First-principles data

- Fm-3m LaMg3(100) on P4/nmm LaOF(100): r2SCAN+rVV10 minimum distance across the interface d_min 1.99 angstrom, interface dipole barrier 2.20 eV
- zinc telluride (110) contacted by ScPd₃: r2SCAN interface energy per unit area 0.52 J m-2
- gallium nitride (10-10) contacted by TiAl₂: r2SCAN with HSE06 band edges (remark: this method failed its lab check) electron injection barrier 0.72 eV, hole injection barrier 2.44 eV
- c-BN (110) contacted by LaGa₂: r2SCAN with HSE06 band edges (remark: this method failed its lab check) electron injection barrier 1.96 eV, hole injection barrier 3.82 eV
- Tl(0001) on LiGaO2(010) (β-NaFeO2 structure): r2SCAN+rVV10 (remark: this method failed a lab check: a work of adhesion's change between two substrates) work of separation 0.60 J m-2, Wad (capped at 2γ_metal) 0.60 J m-2, wetting angle θ 74 deg
- tetragonal tungsten disilicide (101) deposited on cubic yttrium oxide (110): r2SCAN+rVV10 (remark: this method failed a lab check: work of separation) work of separation 1.33 J m-2
- Cd₂SeTe (110) contacted by lithium: r2SCAN with HSE06 band edges (remark: this method failed a lab check: a barrier's change between two contacts on one III–V crystal; this method failed a lab check: a barrier's change between two nitrides or other such compounds on Si or Ge) electron injection barrier -0.47 eV, hole injection barrier 1.56 eV
- zinc-blende aluminum antimonide (110) with a tetragonal copper(I) sulfide (100) overlayer: r2SCAN+rVV10 with HSE06 band edges band offset VBM(Cu₂S) − VBM(AlSb) -0.30 eV, band offset CBM(Cu₂S) − CBM(AlSb) -0.54 eV
- δ-Ni₂Si (101) deposited on rhombohedral antimony telluride (0001): r2SCAN+rVV10 (remark: this method failed a lab check: work of separation) work of separation 1.14 J m-2
- cubic copper(I) iodide (110) with a ferroelectric orthorhombic hafnium oxide (110) overlayer: r2SCAN+rVV10 with HSE06 band edges band offset VBM(HfO₂) − VBM(CuI) -2.99 eV, band offset CBM(HfO₂) − CBM(CuI) 0.49 eV
- strontium hafnate/lanthanum scandate heterojunction, strained to BaZr₀.₅Ti₀.₅O₃ (001): a dielectric-dependent hybrid + spin-orbit coupling band offset VBM(SrHfO₃) − VBM(LaScO₃) -0.526 eV, calculated band gap Eg of SrHfO₃ 6.438 eV, calculated band gap Eg of LaScO₃ 6.109 eV
- δ-NbN (100) deposited on monoclinic gallium(III) sulfide (010): r2SCAN+rVV10 with HSE06 band edges (remark: this method failed a lab check: a barrier's change between two metals on one substrate) electron injection barrier 0.99 eV, hole injection barrier 1.99 eV
- crystalline HfTaN₂ on a zirconia substrate, with 2 O/nm² at the interface: r2SCAN (remark: a learned potential made the glass; this method failed its lab check) effective workfunction Φ_eff 3.703 eV
- Sb substituting for Si at the CoSi₂(001)/Si(001) interface with a half monolayer of Co, 1.69 x 10^14 cm^-2: r2SCAN (remark: an idealized interface; this method failed its lab check) n-type Schottky barrier height 0.58 eV, hole barrier height 0.20 eV
- zinc oxide (0001) contacted by nickel diarsenide: r2SCAN interface energy per unit area 1.49 J m-2
- rock-salt magnesium oxide (100) with a zircon-type calcium chromate (101) overlayer: r2SCAN+rVV10 with HSE06 band edges band offset VBM(CaCrO₄) − VBM(MgO) -1.48 eV, band offset CBM(CaCrO₄) − CBM(MgO) -4.61 eV
- tetragonal Zr₅Te₄ (110) deposited on trigonal calcium iodide (0001): r2SCAN+rVV10 with HSE06 band edges (remark: this method failed a lab check: a barrier's change between two metals on one substrate) electron injection barrier 0.85 eV, hole injection barrier 3.43 eV
- trigonal BaMg₂Sb₂ (10-11) with a cubic osmium monosilicide (100) overlayer: r2SCAN+rVV10 with HSE06 band edges band offset VBM(OsSi) − VBM(BaMg₂Sb₂) 0.29 eV, band offset CBM(OsSi) − CBM(BaMg₂Sb₂) -0.08 eV
- antimony (0001) deposited on TiO2-terminated cubic perovskite-structured strontium titanate (001): r2SCAN+rVV10 with HSE06 band edges electron injection barrier 1.13 eV
- R-3c Ni3C(10-14) on Cmcm InBr(010): r2SCAN+rVV10 with HSE06 band edges (remark: this method failed a lab check: a barrier's change between two metals on one substrate) electron injection barrier 0.68 eV, hole injection barrier 0.62 eV
- Fm-3m Al(100) on R-3m Ca2AsI(10-14): r2SCAN+rVV10 with HSE06 band edges (remark: this method failed a lab check: a barrier's change between two metals on one substrate) electron injection barrier 0.79 eV, hole injection barrier 1.31 eV
- boron arsenide (110) contacted by NiGa: r2SCAN with HSE06 band edges (remark: this method failed a lab check: a barrier's change between two contacts on one III–V crystal; this method failed a lab check: a barrier's change between two nitrides or other such compounds on Si or Ge) electron injection barrier 1.55 eV, hole injection barrier 0.22 eV
- crystalline Mo3AlN4 on amorphous HfO2 with 2 O/nm² between them: r2SCAN (remark: a learned potential made the glass; this method failed its lab check) effective workfunction Φ_eff 4.346 eV
- 2H-AgAlO₂ (10-10) deposited on hexagonal silver cobalt oxide (10-10): r2SCAN+rVV10 work of separation 2.84 J m-2, minimum distance across the interface d_min 1.90 angstrom, interface dipole barrier -0.05 eV